DFT results

formula & case & theory & initial-state Bader charge of Ir (no core hole) [e] & QTAIM charge of Ir in the presence of the core hole, including the hole's charge [e] \\
\hline
Ir(111)-(2×2)-O (θ = 1/4, fcc sites) & surface Ir atom (bonded to 9 Ir, and to O of the adsorbate; 1.2 Å below the adsorbate-free surface's top heavy atom) beside intact adsorbed OH, adsorbed at an areal density of 0.98/nm² & r²SCAN on r²SCAN+rVV10 geometries & 0.29 & 0.10 \\